Simulation summary

At the PBE level, a two-dimensional crystal of MoWO6 (uniaxial strain of +2.4% parallel to the shortest primitive vector, no Poisson relaxation) shows a mean distance to the closest neighbouring atom of 1.794 Å, a thickness d from the bottommost to the topmost atom of 6.330 Å, a smallest first-neighbour distance of molybdenum of 1.679 Å and a maximum first-shell Mo–neighbour separation r_max of 2.106 Å.

At the r²SCAN level, BiNa3 (P63/mmc) (lattice fixed to that of Na3Sb) shows a mean distance to the closest neighbouring atom of 3.113 Å and a Bi-site bond length averaged over the 11 nearest neighbours of 3.296 Å.

At the r2SCAN+D3(BJ) level, TiZrI8 (C2) ((100) in-plane biaxial strain of -1.5%, no out-of-plane cell relaxation) shows a mean distance to the closest neighbouring atom of 2.712 Å, a smallest first-neighbour distance of iodine of 2.573 Å and a maximum first-shell I–neighbour separation r_max of 3.018 Å.

At the PBE level, Nb3TaCO3 (R3m) (lattice fixed to that of TaNb3CN3) shows a mean distance to the closest neighbouring atom of 2.190 Å and an O-site bond length averaged over the 6 nearest neighbours of 2.249 Å.

At the r²SCAN level, Lu8Te (P-62m) (-3% strain along the [11-20] axis, no transverse cell relaxation) shows a mean distance to the closest neighbouring atom of 3.159 Å, a smallest first-neighbour distance of tellurium of 3.046 Å and a maximum first-shell Te–neighbour separation r_max of 3.688 Å.

At the PBEsol level, IrTi2HfSi4 (Pm) ((001) in-plane biaxial strain of +3%, no out-of-plane cell relaxation) shows a mean distance to the closest neighbouring atom of 2.562 Å, a smallest first-neighbour distance of titanium of 2.549 Å and a maximum first-shell Ti–neighbour separation r_max of 2.824 Å.

According to PBE, Na6SbBi (P-6m2) (lattice fixed to that of Na6AsBi) has a mean distance to the closest neighbouring atom of 3.079 Å and a Sb-site bond length averaged over the 11 nearest neighbours of 3.267 Å.

According to PBE, Al8P2As3Sb3 (P3m1) (on the lattice of Ga8P2As3Sb3) has a mean distance to the closest neighbouring atom of 2.502 Å and an Al-site bond length averaged over the 4 nearest neighbours of 2.545 Å.

According to r²SCAN, IrRu3 (P-3m1) ((11-20) in-plane biaxial strain of +2%, no out-of-plane cell relaxation) has a mean distance to the closest neighbouring atom of 2.680 Å, a smallest first-neighbour distance of iridium of 2.711 Å and a maximum first-shell Ir–neighbour separation r_max of 2.822 Å.

According to PBE, TiSnBa2O6 (P4/mmm) ((001) in-plane biaxial strain of +1.6%, no out-of-plane cell relaxation) has a mean distance to the closest neighbouring atom of 2.218 Å, a smallest first-neighbour distance of tin of 2.063 Å and a maximum first-shell Sn–neighbour separation r_max of 2.143 Å.

At the PBE level, RuZrSr2O6 (C2/m) (+3% strain along the [100] axis, no transverse cell relaxation) shows a mean distance to the closest neighbouring atom of 2.142 Å, a smallest first-neighbour distance of oxygen of 2.010 Å and a maximum first-shell O–neighbour separation r_max of 2.125 Å.

At the PBEsol level, Si6C (R3m) (-2.25% strain along the [11-20] axis, no transverse cell relaxation) shows a mean distance to the closest neighbouring atom of 2.140 Å, a smallest first-neighbour distance of silicon of 1.905 Å and a maximum first-shell Si–neighbour separation r_max of 2.332 Å.

According to PBE, PdAg4 (Ccce) (lattice fixed to that of Ag4In) has a mean distance to the closest neighbouring atom of 2.779 Å and a Pd-site bond length averaged over the 4 nearest neighbours of 2.779 Å.

At the PBEsol level, a two-dimensional crystal of SnSe (in-plane εxx = εyy = +1.5%) shows a mean distance to the closest neighbouring atom of 2.687 Å, a thickness d from the bottommost to the topmost atom of 2.694 Å, a smallest first-neighbour distance of selenium of 2.687 Å and a maximum first-shell Se–neighbour separation r_max of 3.153 Å.

According to PBEsol, Ni5PtMn2 (Pmmm) (+2% strain along the [100] axis, no transverse cell relaxation) has a mean distance to the closest neighbouring atom of 2.500 Å, a smallest first-neighbour distance of platinum of 2.559 Å and a maximum first-shell Pt–neighbour separation r_max of 2.600 Å.

At the PBE level, Zn3CdTe4 (P3m1) (+1.5% strain along the [0001] axis, no transverse cell relaxation) shows a mean distance to the closest neighbouring atom of 2.714 Å, a smallest first-neighbour distance of cadmium of 2.809 Å and a maximum first-shell Cd–neighbour separation r_max of 2.866 Å.

According to PBE+D3(BJ), ZnSnO2 (P4/nmm) (on the lattice of CdSnO2) has a mean distance to the closest neighbouring atom of 2.125 Å and a Zn-site bond length averaged over the 4 nearest neighbours of 2.069 Å.

At the PBEsol level, CrMoSi2 (P21) ((001) in-plane biaxial strain of -2.4%, no out-of-plane cell relaxation) shows a mean distance to the closest neighbouring atom of 2.332 Å, a smallest first-neighbour distance of silicon of 2.286 Å and a maximum first-shell Si–neighbour separation r_max of 3.039 Å.

According to PBEsol, monoclinic Ag2CO3 ((100) in-plane biaxial strain of +4.5%, no out-of-plane cell relaxation) has a mean distance to the closest neighbouring atom of 1.597 Å, a smallest first-neighbour distance of silver of 2.196 Å and a maximum first-shell Ag–neighbour separation r_max of 2.731 Å.

According to PBEsol, a two-dimensional crystal of MoSSe (in-plane εxx = εyy = -1%) has a mean distance to the closest neighbouring atom of 2.429 Å, a thickness d from the bottommost to the topmost atom of 3.248 Å, a smallest first-neighbour distance of selenium of 2.507 Å and a maximum first-shell Se–neighbour separation r_max of 2.507 Å.

At the PBE level, a two-dimensional crystal of ReMoS4 (in-plane εxx = εyy = +1.6%) shows a mean distance to the closest neighbouring atom of 2.395 Å, a thickness d from the bottommost to the topmost atom of 3.176 Å, a smallest first-neighbour distance of molybdenum of 2.406 Å and a maximum first-shell Mo–neighbour separation r_max of 2.472 Å.

At the PBEsol level, InAlSb2 (P3m1) (on the lattice of GaAlSb2) shows a mean distance to the closest neighbouring atom of 2.635 Å and an In-site bond length averaged over the 4 nearest neighbours of 2.702 Å.

According to PBEsol, Ba2NbTiO6 (P4/mmm) (+1.8% shear strain between [100] and [001]) has a mean distance to the closest neighbouring atom of 2.169 Å, a smallest first-neighbour distance of titanium of 2.017 Å and a maximum first-shell Ti–neighbour separation r_max of 2.019 Å.

According to PBEsol, Pb3Zr2Se7 (I4/mmm) (on the lattice of Pb3Zr2Te7) has a mean distance to the closest neighbouring atom of 2.844 Å and an average distance from the Se site to its first coordination shell of 2.736 Å.

According to PBE, Ag2PbO2 (C2/c) (+3% biaxial strain in the (001) plane, other dimensions held) has a mean distance to the closest neighbouring atom of 2.158 Å, a smallest first-neighbour distance of lead of 2.291 Å and a maximum first-shell Pb–neighbour separation r_max of 2.522 Å.

At the PBEsol level, TiHfN2 (P-3m1) (lattice fixed to that of HfMoN2) shows a mean distance to the closest neighbouring atom of 2.184 Å and a Ti-site bond length averaged over the 6 nearest neighbours of 2.145 Å.

At the r²SCAN level, Ba2PbTiO6 (Pmm2) (-3.6% uniaxial strain along [100], other dimensions held) shows a mean distance to the closest neighbouring atom of 2.127 Å, a smallest first-neighbour distance of lead of 2.004 Å and a maximum first-shell Pb–neighbour separation r_max of 2.194 Å.

According to LDA, Hf3Sn4GeN8 (Pm) ((100) in-plane biaxial strain of +1%, no out-of-plane cell relaxation) has a mean distance to the closest neighbouring atom of 2.022 Å, a smallest first-neighbour distance of tin of 2.183 Å and a maximum first-shell Sn–neighbour separation r_max of 2.280 Å.

At the PBEsol level, PtCo2Ir (C2/m) ((001) in-plane biaxial strain of +2%, no out-of-plane cell relaxation) shows a mean distance to the closest neighbouring atom of 2.594 Å, a smallest first-neighbour distance of platinum of 2.669 Å and a maximum first-shell Pt–neighbour separation r_max of 2.699 Å.

At the PBEsol level, Co3Nb (Pm-3m) (lattice fixed to that of NbRu3) shows a mean distance to the closest neighbouring atom of 2.723 Å and a Co-site bond length averaged over the 12 nearest neighbours of 2.723 Å.

At the PBE level, a sheet of TiMoS2Se2 shows a mean distance to the closest neighbouring atom of 2.466 Å, a thickness d from the bottommost to the topmost atom of 3.359 Å, a lattice parameter a of 3.353 Å, a lattice constant b of 5.791 Å and a Mo-site bond length averaged over the 6 nearest neighbours of 2.519 Å.

According to PBE, Al5Cu2Ni3 (P4/mmm) (+3% strain along the [110] axis, no transverse cell relaxation) has a mean distance to the closest neighbouring atom of 2.515 Å, a smallest first-neighbour distance of copper of 2.589 Å and a maximum first-shell Cu–neighbour separation r_max of 2.999 Å.